| compound | space group | case | theory | remark | result |
|---|---|---|---|---|---|
| 2H-molybdenum ditelluride | - | point defect Li<sub>Mo</sub> | DD-RSH-CAM | - | d<sub>min</sub>(Li–Te), q = -3 2.74 Å; distance of the Li atom from the lattice site, charge -3 0.13 Å |
| bare RuAl(110) | - | ordered monolayer of the carboxylic acid C7HF5O2 (R-COOH → RCOO* + ½ H2, R = pentafluorophenyl), 3.99 molecules per nm², 2 per cell | BEEF-vdW on rev-vdW-DF2 geometries | not checked against measurements; r2SCAN+rVV10's magnetism here may be an artefact | SAM formation energy per molecule vs the unfunctionalized surface and gas-phase precursor (negative if exothermic) -1.57 eV; Φ<sub>bare</sub> 4.92 eV |
| Ti (titanium) | P6<sub>3</sub>/mmc | osmium on a titanium site at an I2-type (0001) stacking fault | DFT-r2SCAN | not checked against measurements; a lower structure may be missing; this method probably overstates the magnetism | E<sub>seg</sub> at the site nearest the fault plane, negative for binding -0.073 eV; segregation energy at the lowest-energy site near the fault (negative = bound) -0.181 eV |
| monoclinic hafnium dioxide | - | Zr<sub>Hf</sub>–Zr<sub>Hf</sub>, charge -1, spin 1/2, about C1 symmetry, nucleus: O with 2 Hf at 2.00 to 2.10 Å and 1 Zr at 2.09 Å, 2.09 Å from the atom with the most spin | PBEsol on HSE06 geometries | - | ¹⁷O isotropic hyperfine coupling constant -0.13 MHz; anisotropic part b of the ¹⁷O hyperfine interaction (A∥ = a<sub>iso</sub> + 2b) -2.93 MHz; ¹⁷O nuclear quadrupole coupling e²Qq/h 0.70 MHz; Voronoi atomic spin population ρ 0.047 electrons |
| interstitial H in the near-interface region of a pseudomorphic Al<sub>0.5</sub>Ga<sub>0.5</sub>N/GaN(0001) heterostructure | - | 2.4 Å into the Al0.5Ga0.5N from interface 1, the Ga face, (0001), of GaN against Al0.5Ga0.5N, bonded to 1 N at charge +1, bonded to 1 Al + 2 Ga at charge -1 | DFT-r2SCAN | one site in one model; a metastable level in HSE06; the same calculation in HSE06 missed its lab check | thermodynamic charge transition level ε(0/-1) referenced to the GaN valence band maximum 1.34 eV |
| surface reaction Mo((CH<sub>3</sub>)<sub>3</sub>CN)2(N(CH<sub>3</sub>)<sub>2</sub>)2* -> Mo((CH<sub>3</sub>)<sub>3</sub>CN)2(N(CH<sub>3</sub>)<sub>2</sub>)* + N(CH<sub>3</sub>)<sub>2</sub>* on CH<sub>3</sub>/Mo(321) at 5.4 CH<sub>3</sub> per nm² | - | supercell area of 1.67 nm² | rev-vdW-DF2 | the barrier may be far too high, as the path may not begin at the reactant's lowest pose; the saddle has no imaginary mode on a rigid slab; the layer rearranges into a higher form than its reference, and a lower one may exist; the search may have missed a lower arrangement of the layer | Mo-N bond length in the transition state (breaking bond) 3.61 Å; q<sub>Bader</sub>(ads) at the TS -1.99 e; zero-point energy correction to the forward activation energy -0.03 eV |
| bare (0001)-oriented β-Si<sub>3</sub>N<sub>4</sub> surface | - | C atom (in C2H5; bonded to 2 H and C, and to Si of the surface) of reacted C2H6 (split into C2H5 (on Si) and H (on N)), adsorbate coverage of 0.67 per nm² | PBEsol ΔSCF on r²SCAN+rVV10 geometries | not checked against measurements; the surface is metastable, as it has a lower form; other products may be lower | C 1s binding energy shift relative to C bonded to 3 H and C in gas-phase C<sub>2</sub>H<sub>6</sub> -1.49 eV |
| amorphous Ta2O5 with 4.7 OH per nm² | - | Hf atom (in C6H17HfN2O; bonded to 2 N and O, and to 2 O of the surface) of the adsorbed product of the step O-Hf(NEtMe)3* + H2O → O-Hf(NEtMe)2(OH)* + HNEtMe (earlier: Hf(NEtMe)4 binds at O-H and loses NEtMe as HNEtMe), coverage 0.79 per nm² | HSE06 ΔSCF on r²SCAN+rVV10 geometries | its lab check passed, but had no case like this; one small patch, and a learned potential made the glass; the surface is metastable, as it has a lower form; its calibration, in a metal, may not carry over; the product may have lower forms; less sure for a transition metal in a compound | Hf 4f7/2 core ionization energy (relative to the vacuum level of the surface with no adsorbate, calibrated using one experimental peak) 20.45 eV |
| diffusion of the pair of substitutional Cl and a vacancy on Si sites along the coincidence interface of tetragonal MoSi2(110) with N-terminated TiN(111) | - | lattices matched 4:9 by surface cells, in-plane rotation 0.1°, TiN lattice strained to fit by 0.9% and 0.6% | DFT-r2SCAN | this method missed its lab check; an idealized interface | barrier height for diffusive migration along [-111] 2.55 eV; activation energy for in-plane migration normal to [-111] 2.55 eV; migration barrier along the easiest direction, referenced to bulk 1.03 eV; migration barrier in the easiest direction minus the bulk's, plus the segregation energy -2.00 eV |
| amorphous In<sub>2</sub>O<sub>3</sub> | - | In atom (bonded to 5 O; to 4 O without the defect; 3.52 Å from the defect) at interstitial H (charge -1; as a hydroxyl; nearest metals In at 2.6 Å, In at 2.7 Å, In at 2.8 Å, In at 3.5 Å and In at 3.6 Å) | HSE06 on r²SCAN geometries | such values missed their lab check, which had only other elements; a learned potential made the glass; the structure isn't a minimum in HSE06; it may ionize in a larger cell; metals trap two of the electrons, and in HSE06 such forms are almost never as stable as charge +1; includes a lasting rearrangement of the glass; the sign means little, as η is near 1 | ¹¹⁵In quadrupolar coupling constant C_Q 236 MHz |
| gallium on the arsenic site near the Al<sub>2</sub>O<sub>3</sub>/In<sub>0.5</sub>Ga<sub>0.5</sub>As(110) interface | - | 9.1 Å deep in In<sub>0.5</sub>Ga<sub>0.5</sub>As, measured from interface 2 (lower (110) face of In<sub>0.5</sub>Ga<sub>0.5</sub>As against Al<sub>2</sub>O<sub>3</sub>), 2 Ga + 2 In neighbours | DFT-HSE06 | one site in one model; one charge is only metastable; this method missed its lab check | thermodynamic charge transition level ε(+2/+1) referenced to the In<sub>0.5</sub>Ga<sub>0.5</sub>As valence band maximum -0.23 eV; (+2/+1) charge transition level below the CBM of In<sub>0.5</sub>Ga<sub>0.5</sub>As 0.75 eV; (+2/+1) charge transition level above the a-Al<sub>2</sub>O<sub>3</sub> VBM 3.14 eV; conduction band minimum of amorphous Al<sub>2</sub>O<sub>3</sub> minus the (+2/+1) charge transition level 2.29 eV; thermodynamic charge transition level ε(+1/0) referenced to the In<sub>0.5</sub>Ga<sub>0.5</sub>As valence band maximum -0.08 eV; (+1/0) charge transition level below the CBM of In<sub>0.5</sub>Ga<sub>0.5</sub>As 0.60 eV |
| amorphous SiO<sub>2</sub> surface with 4.1 OH groups per nm² | - | band of the O-H stretch of hydrogen-bonded OH bonded to Mo and Si (one mode per cell) at the reacting site before the step O-H* + O-MoOCl3* → (O)2MoOCl2* + HCl (earlier: MoOCl4 binds at O-H and loses Cl as HCl), 1.5 nm² surface cell | DFT-PBEsol | not checked against measurements; one small patch, and a learned potential made the glass; rough, from few k-points | absolute IR intensity A per cell (E ∥ surface, both directions summed) 1000 km/mol |